DFT results

Y6SbAs2Te3 [C2/m]; r²SCAN+rVV10; states at Fermi level with spin-orbit coupling 0.34 per eV per atom